Nb₈Co (1 0 0) (I4/mmm, #139), 4.8 Å film; HISS (remark: doubtful); work function φ: 3.69 eV
Ta₈Ni (1 1 0) (I4/mmm, #139), 20.2 Å film; PBEsol; work function φ: 4.93 eV